First-principles data

Formula, Space group, Case, Method, Remark, ΔEf [eV]
MgZnSeTe, R3m, "neutral Se-on-Te antisite, 28-atom cell, from the pure elements", DFT-HSE06, doubtful: it includes the strain energy of another functional's geometry, -0.91
In2Ga2Se3Te, P3m1, "neutral Ga-on-In antisite (Ga_In) (site 1 of 4), 48-atom cell, chemical potentials of the pure elements", r²SCAN+rVV10, -, -0.03
TaW3SSe7, P3m1, "neutral Ta-on-W antisite (Ta_W) (site 1 of 3), 36-atom cell, chemical potentials of the pure elements", r²SCAN+SOC, doubtful: it includes the strain energy of another functional's geometry, -0.90
Ti4As3, I-43d, "neutral Ti-on-As antisite (Ti_As), 28-atom supercell, As-rich conditions", DFT (LDA), doubtful: it includes the strain energy of another functional's geometry, 5.10
FrInO2, I-42d, "neutral In vacancy, 32-atom cell, from the pure elements", DFT-r2SCAN, -, 8.42
Ga7P3Sb4, Cm, "neutral P-on-Ga antisite (P_Ga) (site 4 of 7), 42-atom cell, chemical potentials of the pure elements", DFT-r2SCAN, -, 2.14
RbKI2O6, Pm, "neutral H at an interstitial site (H_i), 30-atom cell, chemical potentials of the pure elements", AM05, doubtful: it includes the strain energy of another functional's geometry, 2.37
ZrIn2Ga, I4/mmm, "neutral Zr-on-In antisite (Zr_In), 36-atom cell, chemical potentials of the pure elements", DFT-r2SCAN, -, 0.75
NbWMo2Se8, Imm2, "neutral W-on-Se antisite (W_Se) (site 2 of 4), 24-atom cell, chemical potentials of the pure elements", optB88-vdW, doubtful: it includes the strain energy of another functional's geometry, 4.93
TiPtSTe3, P3m1, "neutral vacant Te site (Va_Te) (site 2 of 3), 24-atom cell, chemical potentials of the pure elements", HSE06+D3(BJ), doubtful: it includes the strain energy of another functional's geometry, 2.13
MgCd2HgS4, P3m1, "neutral S-on-Hg antisite, 32-atom cell, from the pure elements", DFT-HSE06, doubtful: it includes the strain energy of another functional's geometry, 1.94
double perovskite Sr2CoNbO6, Fm-3m, "neutral Co-on-Nb antisite (Co_Nb), 40-atom cell, chemical potentials of the pure elements", r²SCAN+rVV10, -, 9.17
Pt6PdNi8, C2/m, "neutral vacant Pt site (Va_Pt) (site 2 of 2), 30-atom cell, chemical potentials of the pure elements", DFT-r2SCAN, -, 1.40
AuGaSe2, P4_2/m, "neutral vacant Se site (Va_Se), 32-atom cell, chemical potentials of the pure elements", DFT-PBEsol, -, 1.48
HfMoGa6, P4/mmm, "neutral Ga-on-Mo antisite (Ga_Mo), 32-atom cell, chemical potentials of the pure elements", PET-MAD-S 1.6 (machine-learned potential), -, 1.25
MgZn5O6, C2/m, "neutral vacant O site (Va_O) (next to 6 Zn), 36-atom cell, chemical potentials of the pure elements", DFT-PBEsol, -, 4.16
ScMnAsO, P4/nmm, "neutral vacant Mn site (Va_Mn), 32-atom cell, chemical potentials of the pure elements", DFT-r2SCAN, -, 0.01
Ti2TaMoSi4, Pmm2, "neutral Mo-on-Ti antisite (Mo_Ti) (next to 4 Mo, 6 Si and 2 Ti), 32-atom cell, chemical potentials of the pure elements", DFT-PBEsol, -, 0.89
SnGe9Si6, R3m, "neutral vacant Ge site (Va_Ge) (site 5 of 9), 48-atom cell, chemical potentials of the pure elements", DFT-r2SCAN, doubtful, 2.93
Mn3Pd12Sb, P4/mmm, "neutral Mn-on-Pd antisite (site 5 of 5), 32-atom cell, from the pure elements", MACE-MPA-0 (machine-learned potential), -, 0.19
K3AlO3, C2/m, "neutral vacant O site (Va_O) (3-fold site), 28-atom cell, chemical potentials of the pure elements", DFT-PBEsol, -, 5.93
Sr2AgZn4Ga3, P-4m2, "neutral Ag-on-Zn antisite (Ag_Zn) (site 3 of 3), 30-atom cell, chemical potentials of the pure elements", DFT-PBEsol, -, 0.15
NbMo3S3Se5, Cm, "neutral vacant Mo site (Va_Mo) (next to 2 S and 4 Se), 24-atom cell, chemical potentials of the pure elements", DFT (LDA), doubtful: it includes the strain energy of another functional's geometry, 5.30
InGaAlAs3, C2, "neutral Ga-on-As antisite (Ga_As) (next to 2 Al, 1 Ga and 1 In), 36-atom cell, chemical potentials of the pure elements", DFT-HSE06, doubtful: it includes the strain energy of another functional's geometry, 2.98
In3Ga3N4As2, P3m1, "neutral vacant In site (Va_In) (site 2 of 3), 36-atom cell, chemical potentials of the pure elements", DFT-HSE06, doubtful: it includes the strain energy of another functional's geometry, 1.00
TiRh2Sn, I4/mmm, "neutral Sn-on-Ti antisite, 32-atom cell, from the pure elements", DFT-PBEsol, -, 2.19
RuIn2, P4/mmm, "neutral vacant In site (Va_In), 24-atom supercell, In-rich conditions", DFT-PBEsol, -, 2.22
LaAgOSe, P4/nmm, "neutral vacant Se site (Va_Se), 32-atom cell, chemical potentials of the pure elements", DFT-HSE06, doubtful: it includes the strain energy of another functional's geometry, 2.39
LaCuOTe, P4/nmm, "neutral vacant O site (Va_O), 32-atom cell, chemical potentials of the pure elements", DFT-PBEsol, -, 6.25
Cr4GeSe8, F-43m, "neutral Se-on-Cr antisite (Se_Cr), 26-atom cell, chemical potentials of the pure elements", PET-OMat-S (machine-learned potential), -, 2.06
CdIn2GeO6, R3, "neutral In-on-Ge antisite (In_Ge), 40-atom cell, chemical potentials of the pure elements", r²SCAN+rVV10, doubtful: it includes the strain energy of another functional's geometry, 2.34
Mg3ZrCu4, R-3m, "neutral Zr-on-Mg antisite (Zr_Mg) (14-fold site), 32-atom cell, chemical potentials of the pure elements", DFT-r2SCAN, -, 0.12